DFT results

Task: estimate the DFT (PBEsol) result for NiW [No. 123] (+3.6% shear strain between [100] and [001]).
Answer: density of states within about 0.2 eV of the Fermi level 0.917 states/eV per atom, energy relative to the unstrained cell 8.903 meV/atom and shear stress 6.097 GPa

Q: What does DFT (PBEsol) give for Lu₂AlAs₃ [No. 187]?
A: The density of states within about 0.2 eV of the Fermi level is 0.181 states/eV per atom.

Task: estimate the WC result for ZnTiRh₂ [No. 225] (remark: doubtful).
Answer: density of states within about 0.2 eV of the Fermi level 0.151 states/eV per atom

In experiments on Sn (I41/amd), the shear modulus is 18.4 GPa (cast) and the Young's modulus is 55 GPa (298 K).
Q: What does DFT (PBEsol) give for elemental tin [No. 221]?
A: The density of states within about 0.2 eV of the Fermi level is 0.558 states/eV per atom, the mean Fermi velocity is 13.34 10⁵ m/s, the shear modulus (Hill average) is 14.80 GPa, the Young's modulus (Hill average) is 40.72 GPa, the elastic constant C11 is 123.5 GPa and the elastic constant C12 is 20.41 GPa.

Q: What does LAK give for Hf2TiCN2 [Imm2] (+0.75% biaxial strain in the (001) plane)?
A: The density of states within about 0.2 eV of the Fermi level is 0.307 states/eV per atom.

Task: estimate the DFT (PBE) result for ordered Hf₀.₇₅Zr₀.₂₅ [No. 25] (-2.4% biaxial strain in the (010) plane).
Answer: density of states within about 0.2 eV of the Fermi level 0.847 states/eV per atom and mean Fermi velocity 3.063 10⁵ m/s

Q: What does DFT (LDA) give for RuAg [No. 166]?
A: The density of states within about 0.2 eV of the Fermi level is 1.259 states/eV per atom, the mean Fermi velocity is 3.797 10⁵ m/s and the largest spin moment on one atom is 0.000 μB.

Task: estimate the DFT (PBE) result for Sr₂TiRuO₆ [No. 123] (-1.5% biaxial strain in the (001) plane).
Answer: density of states within about 0.2 eV of the Fermi level 0.419 states/eV per atom, energy relative to the unstrained cell 6.540 meV/atom and mean in-plane stress, positive in tension -5.268 GPa

Q: What does SCAN give for ordered Hf₀.₂₅Ti₀.₇₅N [No. 166] (-1% uniaxial strain along [0001])?
A: The density of states within about 0.2 eV of the Fermi level is 0.374 states/eV per atom.

Task: estimate the DFT (PBEsol) result for ordered In₀.₇₅Ga₀.₂₅P [No. 47] (at 3 GPa) (remark: doubtful).
Answer: density of states within about 0.2 eV of the Fermi level 0.371 states/eV per atom

Task: estimate the DFT (PBE) result for FeRhNiAl [No. 47] (on the lattice of FeRhPtAl).
Answer: density of states within about 0.2 eV of the Fermi level 0.925 states/eV per atom, mean Fermi velocity 2.421 10⁵ m/s, spin polarisation near the Fermi level -69.45 % and largest spin moment on one atom 2.989 μB

Q: What does LDA (VWN) give for Cu3Au-type NbIr₃?
A: The density of states within about 0.2 eV of the Fermi level is 0.393 states/eV per atom and the mean Fermi velocity is 6.128 10⁵ m/s.